{"formula": "MgIn2S4", "sg": "Fd-3m", "xc": "DFT (r2SCAN)", "hydrogenic donor binding energy [meV]": 50.6, "hydrogenic donor radius [Å]": 12.5, "static permittivity ε_s in the screened Coulomb potential of a point charge": 11.4}
{"formula": "Ba11Sr4YO16", "sg": "I4/mmm", "xc": "r2SCAN0", "total magnetic moment per atom [μB per atom]": 0.00}
{"formula": "YNi₇O₁₂", "sg": "Im3̄", "xc": "DFT (r2SCAN)", "total magnetic moment per atom [μB per atom]": 0.35}
{"formula": "TlPb₃Se₄ (2 0 1) surface", "sg": "Cmmm", "xc": "r2SCAN+rVV10", "work function [eV]": 4.67}
{"formula": "Ti₂AlSb₃ (0 0 1) surface", "sg": "P4̄m2", "xc": "DFT (r2SCAN)", "E_surf [J/m²]": 0.78}
{"formula": "tsumoite (BiTe)", "case": "(0001) face", "xc": "vdW-DF-cx", "E_surf [J/m²]": 0.20}
{"formula": "Y₂Zn₂Te (112̄4) surface", "sg": "P6̄m2", "xc": "DFT (r2SCAN)", "E_surf [J/m²]": 1.03}
{"formula": "CePdBi", "sg": "F-43m", "xc": "r2SCAN+rVV10", "calculated density [g/cc]": 9.51, "E_compound − E_competing phases [meV per atom]": -71, "cohesive energy per atom [eV atom⁻¹]": 4.78}
{"formula": "AgAlTe2", "sg": "I-42d", "xc": "an optimally tuned hybrid (PBE-based, with a spin-orbit correction)", "calculated energy difference ΔE_g between the smallest direct and fundamental band gaps using the optimally tuned (OT) hybrid [eV]": 0.00}
{"formula": "CdBiSb", "sg": "P1", "xc": "DFT (r2SCAN)", "calculated density [g/cc]": 7.86, "E_compound − E_competing phases [meV per atom]": 121, "cohesive energy per atom [eV atom⁻¹]": 1.92, "D(E_F) [per eV per atom]": 0.24}
{"formula": "SrTiN₂", "sg": "P4/nmm", "xc": "DFT (r2SCAN)", "calculated density [g/cc]": 4.68, "E_compound − E_competing phases [meV per atom]": -134, "cohesive energy per atom [eV atom⁻¹]": 5.62}
{"formula": "CuPdTe₄ (1 1 1) surface", "sg": "P2/m", "xc": "DFT (r2SCAN)", "E_surf [J/m²]": 0.28}
{"formula": "Pt₈Ga", "sg": "I4/mmm", "xc": "DFT (r2SCAN)", "ΔE_f [eV atom⁻¹]": -0.20}
{"formula": "AgSbS", "sg": "Pnma", "xc": "r2SCAN, with the LDA for the positron", "positron lifetime in the defect-free lattice [ps]": 249}
{"formula": "CsSb₃O₈", "sg": "C2/c", "xc": "DD-r2SCANH with spin-orbit coupling", "E_g^dir − E_g (DD-r2SCANH) [eV]": 0.00}
{"formula": "La2Sn3", "sg": "P-1", "xc": "DFT (r2SCAN)", "total magnetic moment per atom [μB per atom]": 0.00}